{"compound": "CrTa2 (001)", "space_group": "I4/mmm", "system": "9.7 Å thick layer", "method": "r²SCAN+rVV10", "surface energy [J/m2]": 2.96}
{"compound": "CuYAs2", "space_group": "C2/m", "system": "neutral Cu on the Y site, 32-atom cell, chemical potentials of the pure elements", "method": "PBEsol", "formation energy [eV]": 4.91}
{"compound": "Ga4Ca", "space_group": "I4/mmm", "system": "La substitutional on Ca, sublattice concentration 1/9", "method": "r2SCAN", "lattice constant a [Å]": 4.336, "mean distance from the doped site to its 16 nearest neighbours [Å]": 3.373, "change in volume per atom [%]": 0.366}
{"compound": "Pt9NbZr2", "space_group": "P4/mmm", "system": "neutral Pt vacancy defect (site 3 of 4), simulation box of 24 atoms", "method": "r2SCAN", "remark": "doubtful: the average over energy may be far from the value at the Fermi level itself, and can even change the other way", "density of states within about 0.4 eV of the Fermi level [states/eV per atom]": 0.546}
{"compound": "HgCd5O6", "space_group": "C2/m", "system": "Au substitutional on Cd (site 2 of 3), sublattice concentration 1/15", "method": "vdW-DF3-opt1", "density of states within about 0.4 eV of the Fermi level [states/eV per atom]": 0.078}
{"compound": "NaRhS2", "space_group": "P-3m1", "system": "(11-20) surface, 5.4 Å film", "method": "mTASK", "work function [eV]": 4.21}
{"compound": "BiAuTe (001)", "space_group": "P213", "system": "6.9 Å thick layer", "method": "HSE06", "ionization potential [eV]": 4.87}
{"compound": "Zn2SSe", "space_group": "Pmc21", "method": "HSE12s", "calculated widest gap near the Fermi level [eV]": 2.812, "calculated gap between filled and empty levels [eV]": 2.812}
{"compound": "In3TiMg2S8", "space_group": "R-3m", "system": "neutral Ti on the Mg site, simulation box of 28 atoms", "method": "HSEsol", "calculated gap between filled and empty levels [eV]": 0.404, "net spin moment of the cell [μB]": 4, "largest spin moment on one atom [μB]": 1.408}
{"compound": "AlAgYLa", "space_group": "F-43m", "method": "HSE06", "remark": "doubtful: it includes the strain energy of another functional's geometry", "formation energy [eV/atom]": -0.39}
{"compound": "Ba2Sr4Bi3O2", "space_group": "I4/mmm", "system": "(101) surface, 9.9 Å film", "method": "HSE06", "remark": "doubtful: it includes the strain energy of another functional's geometry", "surface energy [J/m2]": 0.51}
{"compound": "RuEu2H6 (110)", "space_group": "Fm-3m", "system": "7.8 Å thick layer", "method": "PBEsol", "largest spin moment on one atom [μB]": 6.740}
{"compound": "Fe9HfSc2", "space_group": "R-3m", "system": "neutral Fe on the Sc site, 36-atom cell, chemical potentials of the pure elements", "method": "PBEsol", "formation energy [eV]": 1.46}
{"compound": "Zr2Ti2C3N", "space_group": "R-3m", "system": "(11-20) surface, 7.9 Å film", "method": "PET-OMAD-S (machine-learned potential)", "surface energy [J/m2]": 3.21}
{"compound": "Co3IrHf4", "space_group": "R-3m", "system": "neutral Co vacancy defect (site 1 of 2), simulation box of 32 atoms", "method": "PBEsol+DMFT", "largest lasting moment of a d shell in the paramagnet [μB]": 0.800, "largest instantaneous moment of a d shell [μB]": 1.565}
{"compound": "BaH4O2Br2", "space_group": "C2/c", "system": "neutral H vacancy defect (site 2 of 2), simulation box of 36 atoms", "method": "PBEsol", "net spin moment of the cell [μB]": 1, "largest spin moment on one atom [μB]": 0.308}